Simulation summary

ordered In<sub>0.25</sub>Ga<sub>0.25</sub>Al<sub>0.5</sub>Sb<sub>0.25</sub>As<sub>0.75</sub> [Cm]
functional: DFT-PBEsol
bulk modulus: 61 GPa

Sc3RuAg2 [P4/mmm]
functional: HSEsol
bulk modulus: 107 GPa

AlLiRb<sub>2</sub>Cl<sub>6</sub> [Fm-3m]
functional: DFT-PBEsol
bulk modulus: 27 GPa

Co<sub>3</sub>Pt [Pm-3m]
functional: WC
bulk modulus: 249 GPa